Computed values

We ran LAK on MgNi6Ge6 in P6/mmm (relaxed using the r2SCAN functional) and found that its mean Fermi velocity vF is 4.19 ×10⁵ m/s.
We ran HSE06 on ReGe2 in C2/m (structure optimized with r2SCAN, axes chosen so that a > c > b) and found that its mean Fermi velocity vF is 2.82 ×10⁵ m/s.
We ran PBEsol on Ru3Sn7 in Im-3m (relaxed using the r2SCAN functional) and found that its mean Fermi velocity vF is 4.03 ×10⁵ m/s.
When Pd3Bi2S2 in C2/m (r2SCAN-optimized geometry, lattice parameters a > b > c) is calculated with LAK, the mean Fermi velocity vF is 6.53 ×10⁵ m/s.
When CaCuP in P63/mmc (r2SCAN structure) is calculated with PBEsol (remark: it has a gap, or nearly one, in some functional, so may be no metal), the mean Fermi velocity vF is 3.55 ×10⁵ m/s.
We ran HSE06 on Y2Ni2In in Cmmm (geometry optimized at the r²SCAN level, axis convention c < a < b) and found that its mean Fermi velocity vF is 6.94 ×10⁵ m/s.
We ran HSE06 on beta-tungsten diphosphide (r2SCAN-relaxed structure, a < c < b) and found that its mean Fermi velocity vF is 4.91 ×10⁵ m/s.
When Ca5Pt3 in I4/mcm (r2SCAN structure) is calculated with HSE06, the mean Fermi velocity vF is 5.79 ×10⁵ m/s.
When MgAg2Cd in Fm-3m (relaxed using the r2SCAN functional) is calculated with HSE06, the mean Fermi velocity vF is 16.0 ×10⁵ m/s.
We ran HSE06 on Sc3NiC4 in Immm (relaxed using the r2SCAN functional, a the shortest axis and c the longest) and found that its mean Fermi velocity vF is 5.58 ×10⁵ m/s.
We ran HSE06 on ScIr3Si7 in R-3c (r2SCAN structure) (remark: its Fermi surface is small, so slight doping could change this greatly) and found that its mean Fermi velocity vF is 2.80 ×10⁵ m/s.
We ran PBEsol on V3S in I-42m (relaxed using the r2SCAN functional) and found that its mean Fermi velocity vF is 1.51 ×10⁵ m/s.
When SrPdIn4 in Cmcm (r2SCAN-relaxed structure, a < c < b) is calculated with HSE06, the mean Fermi velocity vF is 9.60 ×10⁵ m/s.
When zirconium monophosphide in Fm-3m (relaxed using the r2SCAN functional) is calculated with PBEsol, the mean Fermi velocity vF is 8.18 ×10⁵ m/s.
We ran LAK on Mg4Rh7P6 in Im-3m (r2SCAN structure) and found that its mean Fermi velocity vF is 3.79 ×10⁵ m/s.
When Nb7B6C3 in Cmmm (r2SCAN-relaxed structure, a < c < b) is calculated with LAK, the mean Fermi velocity vF is 5.38 ×10⁵ m/s.
When LaPdCd2 in Cmcm (r2SCAN-relaxed structure, a < c < b) is calculated with r2SCAN with spin–orbit coupling, the mean Fermi velocity vF is 5.38 ×10⁵ m/s.
When RuSb in Pnma (r2SCAN-relaxed structure, b < a < c) is calculated with HSE06, the mean Fermi velocity vF is 4.62 ×10⁵ m/s.
We ran LAK on beta′-CuZn (relaxed using the r2SCAN functional) and found that its mean Fermi velocity vF is 14.1 ×10⁵ m/s.
When silver subfluoride (Ag2F) (relaxed using the r2SCAN functional) is calculated with LAK, the mean Fermi velocity vF is 11.3 ×10⁵ m/s.
We ran r2SCAN with spin–orbit coupling on Zr3Te in I-4 (relaxed using the r2SCAN functional) and found that its mean Fermi velocity vF is 1.73 ×10⁵ m/s.
When B33 HfPt in Cmcm (r2SCAN structure, axes a < c < b) is calculated with r2SCAN with spin–orbit coupling (remark: the lattice has imaginary phonons at 295 K in one or more functionals), the mean Fermi velocity vF is 5.42 ×10⁵ m/s.
When C40 TaSi2 in P6222 (r2SCAN structure) is calculated with LAK, the mean Fermi velocity vF is 5.59 ×10⁵ m/s.
We ran PBEsol on NiB in Cmcm (r2SCAN structure, axes a < c < b) and found that its mean Fermi velocity vF is 5.36 ×10⁵ m/s.
We ran HSE06 on SrAu5 in P6/mmm (relaxed using the r2SCAN functional) and found that its mean Fermi velocity vF is 11.4 ×10⁵ m/s.
We ran PBEsol on Y5Al3C4 in P4/mbm (relaxed using the r2SCAN functional) and found that its mean Fermi velocity vF is 2.99 ×10⁵ m/s.
When IrIn2 in Fddd (relaxed using the r2SCAN functional, a the shortest axis and c the longest) is calculated with PBEsol, the mean Fermi velocity vF is 5.77 ×10⁵ m/s.
We ran PBEsol on IrPdB in Fdd2 (geometry optimized at the r²SCAN level, axis convention c < a < b) and found that its mean Fermi velocity vF is 3.61 ×10⁵ m/s.
When AgAuZn2 in Fm-3m (relaxed using the r2SCAN functional) is calculated with r2SCAN, the mean Fermi velocity vF is 15.0 ×10⁵ m/s.
We ran PBEsol on Mo3Se4 in R-3 (r2SCAN structure) and found that its mean Fermi velocity vF is 1.48 ×10⁵ m/s.
We ran r2SCAN on Cu2Mo3Se4 in P-1 (relaxed using the r2SCAN functional, a the shortest axis and c the longest) and found that its mean Fermi velocity vF is 1.63 ×10⁵ m/s.
When Cu2Al3 in P-3m1 (relaxed using the r2SCAN functional) is calculated with LAK, the mean Fermi velocity vF is 11.0 ×10⁵ m/s.